{"compound": "AgGaSTe", "space_group": "No. 156", "method": "PET-OMat-S (machine-learned potential)", "formation enthalpy [eV per atom]": -0.14}
{"compound": "InGaSSe", "system": "isolated sheet, 180°-twisted bilayer, Se-on-S stacking", "method": "MACE-MPA-0+D3(BJ) (machine-learned potential)", "bilayer E_bind per unit area [J/m2]": 0.194}
{"compound": "Cs₂PtC₂", "space_group": "No. 164", "method": "PET-OMAD-S (machine-learned potential)", "formation enthalpy [eV per atom]": -0.05}
{"compound": "ZrTaGe₂Si₂", "space_group": "No. 5", "system": "superlattice with 1/1 periodicity", "method": "PBE", "mean Zr–neighbor distance (14 nearest neighbors) [Å]": 2.978, "mean Ta–neighbor distance (14 nearest neighbors) [Å]": 2.979}
{"compound": "BaSrZr₂O₆", "space_group": "No. 225", "method": "PBEsol", "density ρ [g cm⁻³]": 5.793, "avg. NN distance rNN [Å]": 2.254, "lattice parameter along the a axis [Å]": 8.326, "mean Zr–neighbor distance (6 nearest neighbors) [Å]": 2.082}
{"compound": "Cu₃Ga", "space_group": "No. 194", "method": "r2SCAN", "N(E) within ~0.4 eV of EF [states/eV per atom]": 0.299}
{"compound": "Ge₂P₂Te", "system": "isolated sheet, double layer, interlayer rotation 180°, P over a subsurface P site", "method": "PBE+D3", "calculated energy gap [eV]": 0.00}
{"compound": "Mg2RbAgF6", "space_group": "P4/mmm", "system": "1 + 1 superlattice", "method": "WC", "me* [mₑ]": 0.62}
{"compound": "In2GaAlO6", "space_group": "R3", "method": "WC", "me* [mₑ]": 0.22}
{"compound": "Fe₄NiPtB₆", "space_group": "No. 38", "system": "superlattice with 1/1 periodicity", "method": "LDA", "remark": "doubtful: it includes the strain energy of another functional's geometry", "formation enthalpy [eV per atom]": -0.34}
{"compound": "MnP", "space_group": "Pnma", "method": "WC", "magnetization M [μ_B/atom]": 0.65, "expt.": "saturation moment per atom = 0.6 μB"}
{"compound": "CsRbAu₂Te₂", "space_group": "No. 10", "system": "superlattice with 2/2 periodicity", "method": "PBEsol", "mean Rb–neighbor distance (12 nearest neighbors) [Å]": 3.883, "mean Cs–neighbor distance (12 nearest neighbors) [Å]": 3.920}